DFT results

Formula & Space group & System & Functional & Result \\
\hline
monoclinic ordered BeSiAs$_{0.5}$P$_{1.5}$ & C2 & - & DFT-r2SCAN & total (electronic + ionic) dielectric constant 10.1 \\
hexagonal ordered W$_{0.75}$Mo$_{0.25}$Se$_2$ & P$\bar{6}$m2 & - & DFT-r2SCAN & hole Fröhlich mass 1.0 mₑ; Frohlich mass (electron) 0.61 mₑ \\
orthorhombic Ba$_2$ZnAs$_2$ & Ibam & n-type carriers & HSE06 with spin–orbit coupling & Seebeck coefficient α for a doping density of 1e+18/cm³ at 900 K -605 uV/K; Seebeck coefficient α for a doping density of 1e+19/cm³ at 900 K -447 uV/K; Seebeck coefficient α for a doping density of 1e+20/cm³ at 900 K -266 uV/K; Seebeck coefficient α for a doping density of 1e+21/cm³ at 900 K -133 uV/K \\
monoclinic Cu$_2$MgSiTeSe$_3$ & Cm & evaluated at temperature T = 300 K & DFT-r2SCAN & κ$_L$,a 4.2 W m-1 K-1; κ$_L$,b 4.7 W m-1 K-1; lattice thermal conductivity κ$_l$ in the c direction 4.1 W m-1 K-1 \\
tetragonal LaAcO$_2$Te & I4mm & evaluated at temperature T = 300 K & DFT-r2SCAN & κ$_L$,a 8.3 W m-1 K-1; κ$_L$,b 8.3 W m-1 K-1; lattice thermal conductivity κ$_l$ in the c direction 3.1 W m-1 K-1 \\
hexagonal Bi$_3$(TeO$_6$)(BO$_3$) & P6$_3$ & p-type conduction & r²SCAN with spin–orbit coupling & Seebeck coefficient α for a doping density of 1e+18/cm³ at room temperature 577 uV/K; Seebeck coefficient α for a doping density of 1e+19/cm³ at room temperature 380 uV/K; Seebeck coefficient α for a doping density of 1e+20/cm³ at room temperature 200 uV/K; Seebeck coefficient α for a doping density of 1e+21/cm³ at room temperature 77 uV/K \\
orthorhombic PdGeS & Pca2$_1$ & - & DFT-r2SCAN & spontaneous polarization 135 μC cm⁻²; upper limit of the energy barrier to polarisation reversal 246 meV/atom; potential-well depth of the polar phase (upper limit) 246 meV/atom; ideal polarisation reversal field (upper limit) 23.8 MV/cm; E$_{nonpolar}$ − E$_{polar}$ 246 meV/atom \\
tetragonal MgMnInO$_4$ & P4$_1$22 & evaluated at temperature T = 300 K & r²SCAN+U & frequency at which the normalised accumulated lattice thermal conductivity for 100 nm crystallites reaches 50% 88 cm⁻¹; frequency at which the normalised accumulated lattice thermal conductivity for 100 nm crystallites reaches 90% 229 cm⁻¹ \\